compound; symmetry; system; method; volume [Å³ per atom]
monoclinic Nb3CN2; #12; -0.75% isotropic strain within the (001) plane; PET-OMAD-S (machine-learned potential); 11